LAK on r2SCAN geometries predicts that an O atom (neighbours Ga at 1.81 Å (which has 4 O), Ga at 1.86 Å (3 O), In at 2.39 Å (4 O); 3.21 Å from the defect) at an O vacancy holding one H (charge -1; as H on metal; the missing O was bonded to 2 Ga and 1 Zn; nearest metals Ga at 2.0 Å, Ga at 2.2 Å, In at 2.6 Å, Zn at 2.6 Å and Ga at 3.3 Å) in low-density a-InGaZnO4 (ρ = 5.24 g/cm³) (remark: such values missed their lab check; a learned potential made the glass; it may ionize in a larger cell; metals trap two of the electrons, and in HSE06 such forms are almost never as stable as charge +1) has a C_Q(¹⁷O) of 4.12 MHz and a η (EFG) of 0.52.